Calculated properties

transition-state theory on rev-vdW-DF2//r²SCAN+rVV10 predicts that the reaction MoCl5 → MoCl4* + Cl* at a full inhibitor layer of butanal (bound by butanal → C4H7O* + ½ H2; 4.0 per nm²), less one molecule per cell, on pristine W(110) (cell footprint 1.48 nm², gas pressure set to 10 Pa) (remark: not checked against measurements; other bonds change too; the inhibitors move aside, over an unknown barrier; with estimated vibrations) has an activation energy for reaction out of the adsorbed state from the Arrhenius equation at 400 °C of 0.85 eV, a log10(k/s⁻¹) from the adsorbed state at 400 °C of 6.9, a log10 of the reverse rate constant in s⁻¹ at 400 °C of 12.6 and a log₁₀ of the forward reaction rate per surface site (s⁻¹) at 400 °C, back reaction ignored of 4.1.
transition-state theory on rev-vdW-DF2//r²SCAN+rVV10 predicts that the reaction Cu(hfac)2 → Cu(hfac)* + hfac* (Cu(hfac)2 = bis(hexafluoroacetylacetonato)copper) at a full inhibitor layer of (dimethylamino)trimethylsilane (bound by SiMe3(NMe2) → SiC5H14N* + ½ H2; 1.9 per nm²), less one molecule per cell, on pristine Ru(0001) (cell footprint 1.57 nm², gas pressure set to 10 Pa) (remark: not checked against measurements; from a constrained structure, not a true saddle; with estimated vibrations) has a log10 of the site-normalized net reaction rate in s⁻¹ at 150 °C, with competing channels neglected of 4.1, a log10 of the site-normalized net reaction rate in s⁻¹ at 250 °C, with competing channels neglected of 4.0 and a log10 of the site-normalized net reaction rate in s⁻¹ at 350 °C, with competing channels neglected of 4.0.
rev-vdW-DF2//r²SCAN+rVV10 gives the reaction [C2H5O]* + Hf(NMe2)4 → NMe2* + [C2H5O]Hf(NMe2)3 (Hf(NMe2)4 = tetrakis(dimethylamido)hafnium) at a full inhibitor layer of ethanol (bound by EtOH → C2H5O* + H*; 5.1 per nm²) on bare C54-TiSi₂(001) slab (surface cell area 1.57 nm²) (remark: not checked against measurements; a surface atom is drawn up, over an unknown barrier; the slab has a lower form) an energy of the separated products relative to the separated reactants of 0.11 eV.
transition-state theory on optB88-vdW//r²SCAN+rVV10 predicts that the reaction Ru(dmbd)(CO)3 → Ru(dmbd)(CO)2* + CO (Ru(dmbd)(CO)3 = tricarbonyl(2,3-dimethylbutadiene)ruthenium) on clean a-Al₂O₃ surface (cell footprint 1.11 nm², gas pressure set to 10 Pa) (remark: not checked against measurements; one patch of a glass that a learned potential made) has an Arrhenius activation energy of the gaseous product's desorption step, 250 °C of 0.31 eV and a log10 k_des (k_des in s⁻¹) for the gaseous product at 250 °C of 12.6.
transition-state theory on rev-vdW-DF2//r²SCAN+rVV10 gives the reaction Hf(OiPr)4 → C12H27HfO4* + H* (by C-H scission; Hf(OiPr)4 = tetraisopropoxohafnium) on pristine Co(0001) (cell footprint 1.47 nm², gas pressure set to 10 Pa) (remark: this method missed its lab check on sticking probabilities; with estimated vibrations) an activation energy for reaction out of the adsorbed state from the Arrhenius equation at 250 °C of 0.72 eV, a log10(k/s⁻¹) from the adsorbed state at 250 °C of 6.3, a log10 of the reverse rate constant in s⁻¹ at 250 °C of 8.1 and a log10 of the reaction probability per surface collision at 250 °C of 0.0.
HSE06-D3(BJ)//r²SCAN+rVV10 gives the reaction Co(CO)3(NO) → Co(CO)2(NO)* + CO at a full inhibitor layer of (dimethylamino)trimethylsilane (bound by SiMe3(NMe2) + H* → SiC3H9* + C2H7N; 0.7 per nm²) on SiOCH, modeled as methylated amorphous SiO₂ with 2.8 Si-CH₃ and 1.4 OH per nm² (surface cell area 1.45 nm²) (remark: not checked against measurements; its electronic state is in doubt; one patch of a glass that a learned potential made; the slab may have a lower form) a final-state energy with products adsorbed, relative to reactants at infinite separation of 0.69 eV and an energy of the separated products relative to the separated reactants of 0.87 eV.
r²SCAN+rVV10 gives the reaction [C5H7O2]* + RuCpEt(CO)2 → Et* + [C5H7O2]Ru(C5H5)(CO)2* (RuCpEt(CO)2 = dicarbonyl(cyclopentadienyl)(ethyl)ruthenium) at a full inhibitor layer of acetylacetone (enol) (bound by Hacac → C5H7O2* + ½ H2; 3.4 per nm²) on clean (100) surface of TiN (surface cell area 1.78 nm²) (remark: not checked against measurements; from a constrained structure, not a true saddle; its electronic state is in doubt) an activation energy E_a referenced to the adsorbed state of 4.71 eV.
transition-state theory on HSE06-D3(BJ)//r²SCAN+rVV10 predicts that the reaction N-H* + Mo(PhEt)2 → N-Mo(PhEt)(PhEt·H)* (Mo(PhEt)2 = bis(ethylbenzene)molybdenum) on a-Si₃N₄ with 4.3 F/nm² and 4.3 NH/nm² (cell footprint 1.16 nm², gas pressure set to 10 Pa) (remark: r2SCAN+rVV10 missed its lab check on sticking probabilities; a lower path may exist; crowded by its periodic images; its edge-sharing tetrahedra may be unusually reactive; one patch of a glass that a learned potential made; the slab has a lower form; with estimated vibrations) has a log10(k/s⁻¹) from the adsorbed state at 250 °C of -10.0.
transition-state theory on HSE06-D3(BJ)//r²SCAN+rVV10 gives the reaction O-H* + Hf(NMe2)4 → O-Hf(NMe2)3* + HNMe2 (Hf(NMe2)4 = tetrakis(dimethylamido)hafnium) at a full inhibitor layer of octylphosphonic acid (bound by OctPO3H2 + OH* → PC8H17O3* + H* + H2O; 5.0 per nm²), less one molecule per cell, on amorphous HfO2 with 6.7 OH per nm² (1.19 nm² cell, gas at 10 Pa) (remark: not checked against measurements; from a constrained structure, not a true saddle; one patch of a glass that a learned potential made; the reference layer relaxed to a lower form; with estimated vibrations) a log10(k/s⁻¹) from the adsorbed state at 250 °C of -44.8.
rev-vdW-DF2//r²SCAN+rVV10 gives the reaction Co(CO)3(NO) → Co(CO)3* + NO* at a full inhibitor layer of aniline (bound by aniline → C6H6N* + ½ H2; 5.4 per nm²), less one molecule per cell, on pristine Cu(111) (surface cell area 1.48 nm²) (remark: not checked against measurements) a final-state energy with products adsorbed, relative to reactants at infinite separation of 1.50 eV.
transition-state theory on rev-vdW-DF2//r²SCAN+rVV10 predicts that the reaction HfCp(NMe2)3 → C11H22HfN3* + H* (by C-H scission; HfCp(NMe2)3 = (cyclopentadienyl)tris(dimethylamido)hafnium) on uncovered WC(0001) terminated by W (cell footprint 0.88 nm², gas pressure set to 10 Pa) (remark: this method missed its lab check on sticking probabilities; crowded by its periodic images) has an activation energy for reaction out of the adsorbed state from the Arrhenius equation at 250 °C of 0.40 eV, a log10(k/s⁻¹) from the adsorbed state at 250 °C of 9.2, a log10 of the reverse rate constant in s⁻¹ at 250 °C of -4.6 and a log10 of the reaction probability per surface collision at 250 °C of 0.0.
rev-vdW-DF2//r²SCAN+rVV10 predicts that the reaction C4H12NSi* + H2 → C4H13NSi + H* at a full inhibitor layer of bis(dimethylamino)dimethylsilane (bound by SiMe2(NMe2)2 + H* → SiC4H12N* + C2H7N; 1.9 per nm²) on non-crystalline RuO₂ skin on Ru(0001) carrying 3.8 OH groups per nm² (native oxide of ruthenium, modelled) (surface cell area 1.57 nm²) (remark: r2SCAN+rVV10 missed its lab check on layers' densities and losses; its electronic state is in doubt; one patch of a glass that a learned potential made; the reference surface relaxed to a lower form) has an activation energy E_a referenced to the adsorbed state of 2.02 eV, a TS energy relative to separated reactants of 1.97 eV, a final-state energy with products adsorbed, relative to reactants at infinite separation of 0.51 eV, an energy of the separated products relative to the separated reactants of 2.29 eV, an overall energy change from isolated reactants to isolated products (with annealing of the surface) of 1.96 eV and an energy cost of desorbing the volatile by-product of 1.79 eV.
rev-vdW-DF2//r²SCAN+rVV10 predicts that the reaction Ru(chd)(CO)2* + H2 → RuH(CO)2(chd·H)* on amorphous MoO3 with 4.1 OH per nm² (a model of molybdenum's native oxide), carrying the product of Ru(chd)(CO)3 → Ru(chd)(CO)2* + CO (surface cell area 1.46 nm²) (remark: not checked against measurements; one patch of a glass that a learned potential made; the precursor's own reaction is doubtful) has a final-state energy with products adsorbed, relative to reactants at infinite separation of -0.31 eV.
r²SCAN+rVV10 predicts that the reaction O-H* + MoCl5 → O-MoCl4* + HCl on hexagonal-phase La₂O₃(0001) hydroxylated to 10.0 OH groups/nm² (surface cell area 1.20 nm²) (remark: the saddle covers only an earlier part of the step; the saddle covers only part of the step; the saddle may be that of another motion; the slab has a lower form; the surface has many forms, and lower ones may exist) has a d_TS(H–Cl) of the bond formed in the reaction of 1.99 angstrom, a d_TS(Mo–O) of the bond formed in the reaction of 1.71 angstrom, an O–H separation at the saddle point for the bond that breaks of 1.01 angstrom and a lower bound on the saddle-point imaginary frequency of 38 cm⁻¹.
transition-state theory on HSE06-D3(BJ)//r²SCAN+rVV10 predicts that the reaction HfCl4 → HfCl3* + Cl* at a full inhibitor layer of aniline (bound by aniline + OH* → C6H6N* + H2O; 4.9 per nm²), less one molecule per cell, on hydroxylated wurtzite ZnO(0001), with 5.6 bridging OH per nm² (1.44 nm² cell, gas at 10 Pa) (remark: not checked against measurements; a product has no bond to the surface, and might desorb; a surface atom is drawn up, over an unknown barrier; from a constrained structure, not a true saddle; other bonds change too; the polar slab has an unscreened field; the top may be a constrained point on the way into the layer; with estimated vibrations) has a log10 of the reverse rate constant in s⁻¹ at 250 °C of -5.5.
transition-state theory on rev-vdW-DF2//r²SCAN+rVV10 gives the reaction Ru(tmm)(CO)3 → Ru(tmm)(CO)2* + CO (Ru(tmm)(CO)3 = tricarbonyl(trimethylenemethane)ruthenium) at a full inhibitor layer of 3-hexyne (bound by hexyne + H* → C6H11*; 2.8 per nm²) on native cobalt oxide, modelled as wurtzite CoO(0001) with 5.7 bridging OH/nm² (cell footprint 1.40 nm², gas pressure set to 10 Pa) (remark: not checked against measurements; from a constrained structure, not a true saddle; this method nearly closes the oxide's gap; with estimated vibrations) a log10(k/s⁻¹) from the adsorbed state at 250 °C of -27.3.